First-principles data

Calculations on an O vacancy near the interface of amorphous SiO2 on β-Ga2O3(-201) (2.9 Å into the β-Ga2O3 from interface 1, at a site bonded to 4 Ga, Fermi level at the VBM of β-Ga2O3, against O2 molecules) with HISS (remark: one site in one model; not checked against measurements) yield an E^f (q = +1) of 1.79 eV, an E^f (q = 0) of 4.96 eV and an E^f (q = -1) of 10.02 eV.
Calculations on Al(N(CH3)2)(Me-amd) adsorbed on Al-terminated NiAl(100) (Me-amd: N,N'-dimethylacetamidinate) with RPBE//rev-vdW-DF2 (remark: the same calculation in rev-vdW-DF2 missed its lab check) yield an energy of formation from Al(s), CH<sub>4</sub>(g), NH<sub>3</sub>(g) and H<sub>2</sub>(g) of 5.60 eV.
With rev-vdW-DF2, we obtain for NH2 adsorbed on Ir(111) precovered with 7.8 CO per nm² (1.03 nm² cell) (remark: this method missed its lab check on clean surfaces; the layer rearranges into a higher form than its reference, and a lower one may exist) a formation energy relative to NH<sub>3</sub>(g) and H<sub>2</sub>(g) of -0.15 eV and a coverage-induced change in adsorption energy from the clean surface (positive if weaker) of 0.35 eV.
With r²SCAN+rVV10//rev-vdW-DF2, we obtain for Hf(HCl)Cp(NH) adsorbed on Hf/N-terminated HfN(100) (remark: the same calculation in rev-vdW-DF2 missed its lab check; some starts fell apart, so it may be short-lived) a formation energy (reference states: Hf(s), CH<sub>4</sub>(g), HCl(g), NH<sub>3</sub>(g), H<sub>2</sub>(g)) of 3.72 eV.
Calculations on O_i near the SiO<sub>2</sub>/4H-SiC interface, polar (0001) and (000-1) faces (7.2 Å into the 4H-SiC from interface 1, the Si face, (0001), of 4H-SiC against SiO2, bonded to 1 C + 2 Si at charge +2, bonded to 4 Si at charge -2, Fermi level at the VBM of 4H-SiC, against O2 molecules) with DFT (r2SCAN) (remark: one site in one model; its depth differs with its charge; not checked against measurements) yield an E^f (q = +1) of 1.03 eV.
Calculations on SiH3 adsorbed on Rh(111) precovered with 1.3 hfac per nm² (1.57 nm² cell, hfac: hexafluoroacetylacetonate) with r²SCAN+rVV10//rev-vdW-DF2 (remark: the same calculation in rev-vdW-DF2 missed its lab check on clean surfaces; the slab's lower magnetic state isn't used) yield a formation energy relative to SiH<sub>4</sub>(g) and H<sub>2</sub>(g) of -2.76 eV.
Calculations on SiH3SiH2 adsorbed on Mo(321) precovered with 6.3 Br per nm² (1.11 nm² cell) with rev-vdW-DF2 (remark: this method missed its lab check on clean surfaces; the layer rearranges into a higher form than its reference, and a lower one may exist) yield a formation energy relative to SiH<sub>4</sub>(g) and H<sub>2</sub>(g) of -1.64 eV.
Calculations on a Ge vacancy near the interface of HfO2/SiO2 on Si0.5Ge0.5(001) strained to Si (1.7 Å into the Si0.5Ge0.5 from interface 1, the upper (001) face of Si0.5Ge0.5 against SiO2, at a site bonded to 4 Si, Fermi level at the VBM of Si0.5Ge0.5, against Ge) with DFT (r2SCAN) (remark: one site in one model; includes a wider rearrangement of the stack; not checked against measurements) yield an E^f (q = 0) of 3.03 eV and an E^f (q = -1) of 3.03 eV.